Calculated properties

transition-state theory on optB88-vdW//r2SCAN+rVV10 (no better than guessing on published processes) gives the initial uptake of bis(ethylcyclopentadienyl)ruthenium after the inhibitor acetic acid (100 Pa; a full layer wherever it stays) on clean Ru(0001) vs. amorphous SiO2 with 4.1 OH/nm² (precursor partial pressure 10 Pa) (remark: r2SCAN+rVV10 missed its lab check on sticking probabilities; first steps on ideal surfaces, not a film's selectivity; one patch of a glass that a learned potential made; the slab has a lower form; this approach missed its lab check on selectivity; uptake on Ru(0001) is rough) a log10 of the uptake rate ratio of Ru(0001) to SiO2 at 150 °C of -13.7.